Q: What does r2SCAN+rVV10 give for R-3m PtTe(0001) on Cmcm Y3Ge4(001)?
A: The separation work is 1.25 J m⁻², the shortest film–substrate distance is 2.74 Å and the ΔΦ (film relative to the substrate) is 1.88 eV.

Q: What does r2SCAN+rVV10 give for Cmcm ScGe2(021) on R-3m PdCoO2(0001)?
A: The separation work is 4.39 J m⁻², the shortest film–substrate distance is 2.26 Å and the ΔΦ (film relative to the substrate) is 0.204 eV.

Q: What does r2SCAN+rVV10 give for Fd-3m Si(100) on Pnma YScO$_{3}$(001), lattice match 2?
A: The separation work is 1.58 J m⁻², the shortest film–substrate distance is 1.72 Å and the interface dipole potential is 2.29 eV.

Task: estimate the r2SCAN+rVV10 result for bilayer CoCl$_{2}$.
Answer: interfacial work of separation 0.209 J m⁻², interfacial shear stiffness 10.8 GPa/nm and z$_{min}$(upper-layer nuclei) − z$_{max}$(lower-layer nuclei) 3.09 Å

Task: estimate the r2SCAN+rVV10 result for P42/mnm IrO2(110) on Fd-3m ZnRh2O4(100) (remark: this method failed a lab check: work of separation).
Answer: separation work 2.77 J m⁻²

Task: estimate the r2SCAN+rVV10 result for I4/mmm Bi$_{2}$O$_{2}$Se(103) on Imma MgB$_{7}$(010).
Answer: separation work 2.31 J m⁻², shortest film–substrate distance 1.41 Å and interface dipole potential 0.697 eV

Task: estimate the r2SCAN+rVV10 result for bilayer PbAs$_{2}$Te$_{4}$ (remark: this method failed a lab check: work of separation).
Answer: interfacial work of separation 0.340 J m⁻²

Q: What does r2SCAN+rVV10 give for R3m NiS(02-21) on F-43m InP(110) (remark: this method failed a lab check: work of separation)?
A: The separation work is 1.00 J m⁻².

Task: estimate the r2SCAN+rVV10 result for Hf(0001) on HfO2(−111) (baddeleyite structure) (remark: this method failed a lab check: a work of adhesion's change between two substrates).
Answer: ideal work of separation (W$_{sep}$) 2.38 J m⁻², work of adhesion (limited to the metal's work of cohesion) 2.38 J m⁻² and contact angle θ 84.3 °

Task: estimate the r2SCAN+rVV10 result for P4$_{2}$/mnm GeO$_{2}$(101) on Pnma SrCaSn(001).
Answer: separation work 1.49 J m⁻², shortest film–substrate distance 2.21 Å and interface dipole potential 2.75 eV

Q: What does r2SCAN+rVV10 give for I-4 Cu$_{2}$ZnGeTe$_{4}$(001) on P4$_{2}$/ncm AuBr(001)?
A: The separation work is 0.260 J m⁻², the shortest film–substrate distance is 3.00 Å and the interface dipole potential is 0.342 eV.

Task: estimate the r2SCAN+rVV10 result for I4/m Ti$_{4}$O$_{5}$(100) on P6$_{3}$/mcm Hf$_{5}$Ge$_{3}$(0001).
Answer: separation work 2.93 J m⁻², shortest film–substrate distance 2.19 Å and ΔΦ (film relative to the substrate) -0.257 eV

Q: What does r2SCAN+rVV10 give for P4/mmm Ba$_{2}$Nb$_{5}$O$_{9}$(001) on Pm-3m CoAl(110)?
A: The separation work is 2.12 J m⁻², the shortest film–substrate distance is 2.34 Å and the ΔΦ (film relative to the substrate) is -2.18 eV.

Q: What does r2SCAN+rVV10 give for Fm-3m Ir(100) on I41/a CaMoO4(001) (remark: this method failed a lab check: work of separation)?
A: The separation work is 1.09 J m⁻².

Q: What does r2SCAN+rVV10 give for Cmc2$_{1}$ Cs$_{2}$Se$_{3}$(010) on P-4m2 AlInAs$_{2}$(001) [zincblende (100)]?
A: The separation work is 0.511 J m⁻², the shortest film–substrate distance is 2.75 Å and the interface dipole potential is -2.65 eV.

Q: What does r2SCAN+rVV10 give for Pnma BaSi$_{2}$O$_{5}$(100) on Fm-3m BaO(100)?
A: The separation work is 0.548 J m⁻², the shortest film–substrate distance is 2.57 Å and the interface dipole potential is -0.183 eV.

Task: estimate the r2SCAN+rVV10 result for a film of Fe(110) on rock salt-structured TaC(001).
Answer: ideal work of separation (W$_{sep}$) 3.40 J m⁻², work of adhesion (limited to the metal's work of cohesion) 3.40 J m⁻², contact angle θ 78.7 ° and interface distance d$_{int}$ 2.04 Å

Q: What does r2SCAN+rVV10 give for Fm-3m SrS(100) on P4$_{2}$/mnm GeO$_{2}$(110), lattice match 2?
A: The separation work is 0.532 J m⁻², the shortest film–substrate distance is 2.66 Å and the interface dipole potential is -1.11 eV.

Q: What does r2SCAN+rVV10 give for F-43m AlP(100) on F-43m CdS(110)?
A: The separation work is 1.23 J m⁻², the shortest film–substrate distance is 2.15 Å and the interface dipole potential is 1.17 eV.

Task: estimate the r2SCAN+rVV10 result for P-3m1 Sm2O2S(01-11) on P21/c Ba2TiO4(001).
Answer: separation work 0.747 J m⁻², shortest film–substrate distance 2.33 Å and interface dipole potential 1.55 eV

Task: estimate the r2SCAN+rVV10 result for Fm-3m Pd(111) on Pmc21 InGaN2(010) [wurtzite (10-10)], fit 3 (remark: this method failed a lab check: work of separation).
Answer: separation work 2.64 J m⁻²

Q: What does r2SCAN+rVV10 give for R-3m KSmS2(0001) on Pnnm CaBr2(010)?
A: The separation work is 0.0927 J m⁻², the shortest film–substrate distance is 3.29 Å and the interface dipole potential is -0.394 eV.

Task: estimate the r2SCAN+rVV10 result for Pm-3m ZrRh3(100) on Fm-3m NdSb(100).
Answer: separation work 2.81 J m⁻², shortest film–substrate distance 2.57 Å and ΔΦ (film relative to the substrate) 0.800 eV

Task: estimate the r2SCAN+rVV10 result for I4/mmm NbGa3(001) on Cc Ga2Se3(010) (remark: this method failed a lab check: work of separation).
Answer: separation work 1.10 J m⁻²